First-principles data

compound  space group  case  method  result  experiment
YSc<sub>2</sub>InN<sub>4</sub>  I-4m2, No. 119  +1.6% uniaxial strain along [110], other dimensions held  PET-OMat-S (machine-learned potential)  energy relative to the unstrained cell 3.148 meV/atom; uniaxial stress, positive in tension 4.899 GPa  -
BaSi2  P6/mmm  -  PBEsol  formation energy -0.42 eV/atom  BaSi2 (Pnma): formation enthalpy -36.6 kcal/mol, or -0.529 eV/atom (298 K)